Calculated properties

Compound & Symmetry & System & Theory & Change in total cell magnetization due to one vacancy [Bohr magnetons] \\
\hline
AsCdK & P4/nmm & neutral Cd vacancy (V_Cd) & r²SCAN+rVV10 & 0.00 \\